When the (001) face of Ir2Rh (No. 71) (12.1 Å slab) is calculated with r²SCAN, the workfunction is 4.82 eV. We ran GGA-PBEsol on the (110) surface of CrRuIrGa (F-43m) (4.2 Å film) (remark: not the ground state) and found that its workfunction is 4.84 eV.